Calculated properties

intermediate in the aqueous cleavage of the Si-N bond of Si(OH)3-NH2 (a cluster model of silicon nitride) by H2SO4, 3 further explicit waters, etchant at 1 mol/L, its parts already together, associative path; at this point: adduct
functional: B3LYP-D4/C-PCM
interatomic distance r(Si-N) for the bond to the departing group: 1.938 angstrom

seventh intermediate in the aqueous cleavage of the Si-N bond of Si(NH2)2F-NHSiH3 (a cluster model of silicon nitride) by water (helped by H2PO4⁻), 3 further explicit waters, etchant at 1 mol/L, associative path; at this point: adduct
functional: B3LYP-D4/C-PCM
interatomic distance r(Si-N) for the bond to the departing group: 1.953 angstrom

third intermediate in the aqueous cleavage of the Si-N bond of Si(NH2)F2-NH2 (a cluster model of silicon nitride) by acid hydrolysis with H3O⁺, 3 further explicit waters, etchant at 1 mol/L, associative path; at this point: adduct
functional: B3LYP-D4/C-PCM
interatomic distance r(Si-N) for the bond to the departing group: 1.749 angstrom
length of the new Si-O bond: 1.672 angstrom
angle subtended at the central atom by the added group and the leaving group: 121 deg

second transition state for Si–N bond breaking in aqueous silicon nitride etching by H2O with the aid of H3PO4 (cluster model Si(NHSiH3)2(NH2)-NHSiH3), 3 further explicit waters, etchant at 1 mol/L, associative path; at this point: 2 H transfers
functional: B3LYP-D4/C-PCM
interatomic distance r(Si-N) for the bond to the departing group: 1.819 angstrom
modulus of the imaginary frequency ωi: 908 cm⁻¹

the first intermediate in the aqueous cleavage of the Si-N bond of Si(NH2)3-NHSi(CH3)3 (a cluster model of SiCN) by HF2⁻, 3 further explicit waters, etchant at 1 mol/L, associative path; at this point: adduct
functional: B3LYP-D4/C-PCM
interatomic distance r(Si-N) for the bond to the departing group: 1.750 angstrom
length of the new Si-F bond: 1.721 angstrom
angle subtended at the central atom by the added group and the leaving group: 94 deg

intermediate in the aqueous cleavage of the Si-N bond of Si(OSi(OH)3)(OH)2-NHSiH3 (a cluster model of nitride with silica on it) by H3PO4, 3 further explicit waters, etchant at 1 mol/L, associative path; at this point: adduct
functional: B3LYP-D4/C-PCM
interatomic distance r(Si-N) for the bond to the departing group: 1.991 angstrom

first transition state for Si-N bond cleavage in the silicon nitride cluster model Si(NHSiH3)2(OH)-NHSiH3 by H2SO4 in water, 3 further explicit waters, etchant at 1 mol/L, its parts already together, associative path; at this point: Si-O forms
functional: B3LYP-D4/C-PCM
interatomic distance r(Si-N) for the bond to the departing group: 1.708 angstrom
modulus of the imaginary frequency ωi: 71 cm⁻¹
d(Si–O) of the forming bond: 2.279 angstrom
forming bond–leaving group bond angle: 84 deg

the fifth transition state in the aqueous cleavage of the Si-N bond of Si(OSiH3)(NH2)2-NHSiH3 (a cluster model of silicon oxynitride) by acid hydrolysis with H3O⁺, 3 further explicit waters, etchant at 1 mol/L, associative path; at this point: 3 H transfers
functional: B3LYP-D4/C-PCM
interatomic distance r(Si-N) for the bond to the departing group: 1.852 angstrom
modulus of the imaginary frequency ωi: 724 cm⁻¹

third transition state for NH3-assisted hydrolysis of the Si–N bond in the silicon nitride cluster model Si(NH2)3-NH2 in aqueous solution, 3 further explicit waters, etchant at 1 mol/L, associative path; at this point: Si-N breaks
functional: B3LYP-D4/C-PCM
interatomic distance r(Si-N) for the bond to the departing group: 2.476 angstrom
modulus of the imaginary frequency ωi: 146 cm⁻¹

third transition state in the aqueous cleavage of the Si-N bond of Si(OSi(OH)3)(OH)2-NHSiH3 (a cluster model of nitride with silica on it) by water, 3 further explicit waters, in pure water, associative path; at this point: Si-N breaks
functional: B3LYP-D4/C-PCM
interatomic distance r(Si-N) for the bond to the departing group: 2.490 angstrom
modulus of the imaginary frequency ωi: 170 cm⁻¹

the first transition state in the aqueous cleavage of the Si-N bond of SiF2-NH in the ring SiF2NH(SiH2NH)2 (a cluster model of silicon nitride) by HF2⁻, 3 further explicit waters, etchant at 1 mol/L, associative path; at this point: Si-F forms and H transfer
functional: B3LYP-D4/C-PCM
interatomic distance r(Si-N) for the bond to the departing group: 1.716 angstrom
modulus of the imaginary frequency ωi: 125 cm⁻¹
d(Si–F) of the forming bond: 2.415 angstrom
forming bond–leaving group bond angle: 76 deg

third intermediate in the aqueous cleavage of the Si-N bond of Si(NH2)3-NHSiF3 (a cluster model of silicon nitride) by water (helped by H3PO4), 3 further explicit waters, etchant at 1 mol/L, associative path; at this point: adduct
functional: B3LYP-D4/C-PCM
interatomic distance r(Si-N) for the bond to the departing group: 1.754 angstrom
length of the new Si-O bond: 1.665 angstrom
angle subtended at the central atom by the added group and the leaving group: 113 deg

the first intermediate in the aqueous cleavage of the Si-N bond of Si(OH)2-NH in the ring Si(OH)2NH(SiH2NH)2 (a cluster model of silicon nitride) by H3PO4, 3 further explicit waters, etchant at 1 mol/L, associative path; at this point: adduct
functional: B3LYP-D4/C-PCM
interatomic distance r(Si-N) for the bond to the departing group: 1.735 angstrom

first transition state in the aqueous cleavage of the Si-N bond of Si(NH2)2(OH)-NHSiH3 (a cluster model of silicon nitride) by HF with HCl, 3 further explicit waters, etchant at 1 mol/L, its parts already together, associative path; at this point: Si-F forms
functional: B3LYP-D4/C-PCM
interatomic distance r(Si-N) for the bond to the departing group: 1.676 angstrom
modulus of the imaginary frequency ωi: 105 cm⁻¹
d(Si–F) of the forming bond: 2.752 angstrom
forming bond–leaving group bond angle: 80 deg

the first transition state in the aqueous cleavage of the Si-N bond of Si(OH)3-NH2 (a cluster model of silicon nitride) by H3PO4, 2 further explicit waters, etchant at 1 mol/L, associative path; at this point: Si-O forms
functional: B3LYP-D4/C-PCM
interatomic distance r(Si-N) for the bond to the departing group: 1.843 angstrom
modulus of the imaginary frequency ωi: 55 cm⁻¹
d(Si–O) of the forming bond: 2.728 angstrom
forming bond–leaving group bond angle: 171 deg

the first transition state in the aqueous cleavage of the Si-N bond of Si(OH)3-NHSi(OH)3 (a cluster model of silicon nitride) by acid hydrolysis with H3O⁺, 3 further explicit waters, etchant at 1 mol/L, associative path; at this point: Si-O forms
functional: B3LYP-D4/C-PCM
interatomic distance r(Si-N) for the bond to the departing group: 1.879 angstrom
modulus of the imaginary frequency ωi: 119 cm⁻¹
d(Si–O) of the forming bond: 2.370 angstrom
forming bond–leaving group bond angle: 176 deg

third intermediate in the aqueous cleavage of the Si-N bond of Si(NH2)2(OH)-NHSiH3 (a cluster model of silicon nitride) by water (helped by HF), 3 further explicit waters, etchant at 1 mol/L, associative path; at this point: adduct
functional: B3LYP-D4/C-PCM
interatomic distance r(Si-N) for the bond to the departing group: 2.027 angstrom

second transition state for cleavage of the Si-N bond in the silicon nitride cluster model SiF3-N(SiH3)2 by aqueous OH⁻, 3 further explicit waters, etchant at 1 mol/L, associative path; at this point: Si-O forms
functional: B3LYP-D4/C-PCM
interatomic distance r(Si-N) for the bond to the departing group: 1.767 angstrom
modulus of the imaginary frequency ωi: 37 cm⁻¹
d(Si–O) of the forming bond: 2.636 angstrom
forming bond–leaving group bond angle: 176 deg

transition state 2 of the aqueous Si(NH2)3-NHSiH3 + H2SO4 reaction (Si-N cleavage, silicon nitride cluster model), 3 further explicit waters, etchant at 1 mol/L, its parts already together, associative path; at this point: H transfer
functional: B3LYP-D4/C-PCM
interatomic distance r(Si-N) for the bond to the departing group: 1.716 angstrom
modulus of the imaginary frequency ωi: 484 cm⁻¹

third intermediate in the aqueous cleavage of the Si-N bond of Si(NH2)3-N(SiH3)2 (a cluster model of silicon nitride) by acetic acid, 3 further explicit waters, etchant at 1 mol/L, associative path; at this point: adduct
functional: B3LYP-D4/C-PCM
interatomic distance r(Si-N) for the bond to the departing group: 1.828 angstrom

the first intermediate in the aqueous cleavage of the Si-N bond of Si(NH2)3-N(CH3)SiH3 (a cluster model of SiCN) by HF with H3O⁺, 3 further explicit waters, etchant at 1 mol/L, its parts already together, associative path; at this point: adduct
functional: B3LYP-D4/C-PCM
interatomic distance r(Si-N) for the bond to the departing group: 1.726 angstrom
length of the new Si-F bond: 1.649 angstrom
angle subtended at the central atom by the added group and the leaving group: 113 deg

gaseous Si(NCO)2⁻, doublet, anion of: bis(isocyanato)silicon
functional: ωB97X-D3(BJ)
distance from the silicon centre to a ligand nitrogen atom: 1.821 angstrom
θ_N-Si-N: 95 deg

second intermediate in the aqueous cleavage of the Si-N bond of Si(NHSiH3)(OH)2-NHSiH3 (a cluster model of silicon nitride) by water, 3 further explicit waters, in pure water, associative path; at this point: adduct
functional: B3LYP-D4/C-PCM
interatomic distance r(Si-N) for the bond to the departing group: 2.070 angstrom

third intermediate in the aqueous cleavage of the Si-N bond of Si(NH2)3-NHSiH3 (a cluster model of silicon nitride) by acid hydrolysis with H3O⁺, 3 further explicit waters, etchant at 1 mol/L, associative path; at this point: adduct
functional: B3LYP-D4/C-PCM
interatomic distance r(Si-N) for the bond to the departing group: 1.768 angstrom

the third transition state in the aqueous cleavage of the Si-N bond of Si(NH2)3-NHSiF3 (a cluster model of silicon nitride) by HF with H3O⁺, 3 further explicit waters, etchant at 1 mol/L, its parts already together, associative path; at this point: H transfer
functional: B3LYP-D4/C-PCM
interatomic distance r(Si-N) for the bond to the departing group: 1.743 angstrom
modulus of the imaginary frequency ωi: 248 cm⁻¹

third transition state in the aqueous cleavage of the Si-N bond of Si(NHSiH3)(NH2)2-NHSiH3 (a cluster model of silicon nitride) by HF with H3O⁺, 3 further explicit waters, etchant at 1 mol/L, its parts already together, associative path; at this point: H transfer
functional: B3LYP-D4/C-PCM
interatomic distance r(Si-N) for the bond to the departing group: 1.819 angstrom
modulus of the imaginary frequency ωi: 474 cm⁻¹

first intermediate in the aqueous cleavage of the Si-N bond of Si(NHSiH3)3-NH2 (a cluster model of silicon nitride) by HF with H3PO4, 3 further explicit waters, etchant at 1 mol/L, its parts already together, associative path; at this point: adduct
functional: B3LYP-D4/C-PCM
interatomic distance r(Si-N) for the bond to the departing group: 2.078 angstrom
length of the new Si-O bond: 1.813 angstrom
angle subtended at the central atom by the added group and the leaving group: 176 deg

fourth transition state in the aqueous cleavage of the Si-N bond of Si(OH)F2-NHSiH3 (a cluster model of silicon nitride) by F⁻, 3 further explicit waters, etchant at 1 mol/L, associative path; at this point: Si-N breaks
functional: B3LYP-D4/C-PCM
interatomic distance r(Si-N) for the bond to the departing group: 2.771 angstrom
modulus of the imaginary frequency ωi: 93 cm⁻¹

sixth intermediate in the aqueous cleavage of the Si-N bond of Si(NH2)2(OH)-NHSiH3 (a cluster model of silicon nitride) by water (helped by acetic acid), 3 further explicit waters, etchant at 1 mol/L, associative path; at this point: adduct
functional: B3LYP-D4/C-PCM
interatomic distance r(Si-N) for the bond to the departing group: 1.996 angstrom

the first intermediate in the aqueous cleavage of the Si-N bond of Si(NH2)2F-NHSiH3 (a cluster model of silicon nitride) by water, 3 further explicit waters, in pure water, associative path; at this point: adduct
functional: B3LYP-D4/C-PCM
interatomic distance r(Si-N) for the bond to the departing group: 1.732 angstrom
length of the new Si-O bond: 2.038 angstrom
angle subtended at the central atom by the added group and the leaving group: 87 deg

gas-phase reaction MoO2Br2 + Si(NH2)4 → MoO(OSi(NH2)3)(NH2)Br2, second reactant: a molecular model of an amino group; surface modeled: silicon nitride
functional: ωB97X-V
remark: the new group bends back onto the metal, which a surface may not allow
silicon–nitrogen distance across the broken bond in the product: 3.62 angstrom
Si-N Mayer BO (cleaved bond, product): 0.00
newly formed Mo–N bond distance in the product: 1.92 angstrom
Mayer bond order of the new Mo-N bond in the product: 1.27
newly formed Si–O bond distance in the product: 1.66 angstrom
Mayer bond order of the new Si-O bond in the product: 1.05

second intermediate in the aqueous cleavage of the Si-N bond of Si(OH)3-NHSi(CH3)3 (a cluster model of SiCN) by F⁻, 3 further explicit waters, etchant at 1 mol/L, associative path; at this point: adduct
functional: B3LYP-D4/C-PCM
interatomic distance r(Si-N) for the bond to the departing group: 1.988 angstrom
length of the new Si-F bond: 1.720 angstrom
angle subtended at the central atom by the added group and the leaving group: 175 deg